Calculated properties

We ran HSE06-D3(BJ)//r²SCAN+rVV10 on the etch step (*Si)CF3 → *SiF + CF2(g) (CF2 leaving; once the site has reacted with 2 F2; C in place of the reacting Si atom) on F/Si(100)-(2×1) with F-Si-Si-F dimers (1.18 nm² cell) (remark: its k-points omit Γ, so the gap may be too wide; may include the relief of strain in an etched pit; other bonds change too) and found that its calculated gap of the thin slab with its surface states (after the step, with any gaseous product gone) is 2.03 eV, its highest occupied level of the slab (after the step, with any gaseous product gone, relative to vacuum) is -7.20 eV and its lowest unoccupied level of the slab (after the step, with any gaseous product gone, relative to vacuum) is -5.17 eV.